Simulation summary

Q: What does r²SCAN give for the complex formed by a Cl atom occupying a S lattice site and a C atom occupying a S lattice site in 2H-molybdenum(IV) sulfide (space group P63/mmc, #194) (2H, expt. lattice, q = 0, defect point group C_3v)?
A: The mean separation of the defect's carbon atom from 3 neighbouring molybdenum atoms is 2.017 Å and the total magnetic moment (spin contribution) is 1 Bohr magnetons.